When P at the Σ19 (116)[1-10] symmetric tilt grain boundary in bcc Mo (substituting for Mo 0.9 Å from the boundary plane, one solute atom per 0.61 nm²) is calculated with r²SCAN (remark: this method missed its lab check), the segregation energy from a substitutional site in bulk Mo (negative if bound) is -2.28 eV.